Calculated properties

compound; space group; system; functional; remark; result
TaCo; Pm-3m, no. 221; (001) biaxial strain, ε∥ = -3%, ε⊥ = 0; r2SCAN meta-GGA; "not the ground state; doubtful"; "E_strained − E_unstrained 43.25 meV/atom; mean in-plane stress (negative in compression) -17.12 GPa"
AuRhO2; R-3m, no. 166; shear strain of +3.6% between the [1-100] and [0001] directions; BLYP; -; "E_strained − E_unstrained 1.531 meV/atom; shearing stress (τ) 0.984 GPa"
CoAuCuBi3; P-3m1, no. 164; (11-20) biaxial strain, ε∥ = -2.4%, ε⊥ = 0; MACE-MPA-0 (machine-learned potential); -; "E_strained − E_unstrained 13.54 meV/atom; mean in-plane stress (negative in compression) -4.306 GPa"
CdZnTe2; R3m, no. 160; -1% biaxial strain parallel to (0001); PET-OMat-S (machine-learned potential); -; "E_strained − E_unstrained 1.536 meV/atom; mean in-plane stress (negative in compression) -0.759 GPa"
TaCu5; P-62m, no. 189; uniaxial strain ∥ [0001]: +3%, transverse dimensions constant; r2SCAN meta-GGA; doubtful; E_strained − E_unstrained 8.997 meV/atom
CrAu3; Pm-3m; -2% biaxial strain in the (001) plane; PET-OMat-S (machine-learned potential); -; "E_strained − E_unstrained 3.549 meV/atom; mean in-plane stress (negative in compression) -1.873 GPa"
GeSn11; P31m, no. 157; shear strain of +1.5% between the [0001] and [1-100] directions; PET-OMat-S (machine-learned potential); -; "E_strained − E_unstrained 0.449 meV/atom; shearing stress (τ) 0.281 GPa"
Hg3Zn3Se4Te2; Cm, no. 8; -1.6% biaxial strain parallel to (100); DFT (PBEsol); -; "E_strained − E_unstrained 3.214 meV/atom; mean in-plane stress (negative in compression) -1.134 GPa"
Pb4SSe2Te; C2/m; -0.75% biaxial strain in the (001) plane; GFN1-xTB (tight binding); -; "E_strained − E_unstrained 1.350 meV/atom; mean in-plane stress (negative in compression) -1.089 GPa"
BaRh3Zn2; P6/mmm, no. 191; -3.6% biaxial strain parallel to (0001); r2SCAN meta-GGA; -; "E_strained − E_unstrained 32.60 meV/atom; mean in-plane stress (negative in compression) -8.616 GPa"
Ti3MoAl2; P-3m1, no. 164; +1.5% uniaxial strain parallel to [0001]; DFT (PBEsol); -; "E_strained − E_unstrained 2.644 meV/atom; uniaxial stress (tension positive) 3.541 GPa"
Sn3Si6C; Imm2, no. 44; +1% biaxial strain parallel to (001); r2SCAN meta-GGA; -; "E_strained − E_unstrained 1.888 meV/atom; mean in-plane stress (negative in compression) 1.372 GPa"
RbK2Cu3P2; R-3m, no. 166; uniaxial strain ∥ [11-20]: +2.25%, transverse dimensions constant; PET-OMat-S+D3(BJ) (machine-learned potential); -; "E_strained − E_unstrained 1.786 meV/atom; uniaxial stress (tension positive) 1.079 GPa"
EuFCl; P4/nmm, no. 129; uniaxial strain ∥ [001]: +2%, transverse dimensions constant; MACE-MPA-0 (machine-learned potential); -; "E_strained − E_unstrained 1.958 meV/atom; uniaxial stress (tension positive) 1.442 GPa"
CaNiN; P4/mmm; +1.6% uniaxial strain along [001], other dimensions held; MACE-MPA-0 (machine-learned potential); -; "E_strained − E_unstrained 5.307 meV/atom; uniaxial stress (tension positive) 7.003 GPa"
Ag2HgGeSe4; Pmn21; +2% biaxial strain in the (001) plane; DFT (PBEsol); -; "E_strained − E_unstrained 4.916 meV/atom; mean in-plane stress (negative in compression) 1.564 GPa"